First-principles data

| Formula | Space group | Method | CIELAB lightness L* | a* (CIELAB colour) | CIE b* | C* value in CIELAB color space |
|---|---|---|---|---|---|---|
| Au$_4$BiSb | Amm2 | r2SCAN | 82 | 2 | 0.00 | 2 |
| Y3Ru2Ga | P4/mmm | r2SCAN | 73 | 5 | 1 | 5 |
| Ba$_6$Bi$_2$NF | Fm$\bar{3}$m | r²SCAN+rVV10 | 59 | -4 | -12 | 13 |
| YSc2MgAu4 | R-3m | r2SCAN | 77 | 2 | 11 | 11 |
| ScPd | Cmcm | r2SCAN | 76 | 1 | 9 | 9 |
| La2CuZn4Si3 | P-4m2 | r2SCAN | 78 | -1 | 0.00 | 1 |
| Sr$_2$Ni$_3$AgSb$_4$ | P$\bar{4}$m2 | r2SCAN | 63 | 12 | -6 | 14 |
| HfZr$_2$Rh | P4/mmm | r2SCAN | 82 | -3 | 9 | 10 |